{"compound": "Ti6Ir7Al16", "space_group": "Fm-3m", "system": "Cd substituting for Al (13-fold site), 1 in 16", "method": "LDA", "remark": "doubtful", "density of electronic states g(E) within roughly 0.4 eV on either side of the Fermi level [states/eV per atom]": 0.594}